First-principles data

α-cristobalite SiO2(101) with 4.9 single silanols per nm², reaction OH* + EtOH → OEt* + H2O (surface group's replacement), 1.63 nm² cell / transition-state theory on HSE06-D3(BJ)//r2SCAN+rVV10 with a CCSD(T) cluster correction (remark: not checked against measurements) / log10 k for the surface reaction of the adsorbed reactant (k in s⁻¹, 300 °C) -1.3 / log10 k for the surface reaction of the adsorbed reactant (k in s⁻¹, 400 °C) 0.7